Simulation summary

CoTe4Y5 in I4/m, tetragonal by r2SCAN+rVV10 => 4d orbital population per Y atom (occupied states) 2.1, centroid of the occupied Y 4d PDOS (E_VBM = 0) -2.40 eV, 3d orbital population per Co atom (occupied states) 7.8, centroid of the occupied Co 3d PDOS (E_VBM = 0) -1.67 eV, 5s orbital population per Te atom (occupied states) 1.7, centroid of the occupied Te 5s PDOS (E_VBM = 0) -12.07 eV
Ag2B3Ir4 in Amm2, orthorhombic by r²SCAN => Ir–B nearest-neighbor distance 2.11 Å, closest Ag–Ag contact distance 2.81 Å
AuMgSe2Tl in P2/c, monoclinic by r2SCAN+rVV10 => conduction-band effective mass along b 0.32 m₀, me* at 4° from c 0.36 m₀, me* (4° from a*) 0.87 m₀
F4H2Np in P2/m, monoclinic by r2SCAN+rVV10 => 2p orbital population per F atom (occupied states) 5.4, centroid of the occupied F 2p PDOS (E_VBM = 0) -4.27 eV